DFT results

1. single W adatom at a close-packed step on vicinal Ir(100): r2SCAN+rVV10 (remark: the adatom is metastable, as it's lower once it enters or rearranges the surface) nearest-neighbor Ir distance at the step foot 2.45 Å, QTAIM charge at the foot of the step 1.04 e, magnitude of the Hirshfeld-partitioned spin moment at the step foot 0.00 Bohr magnetons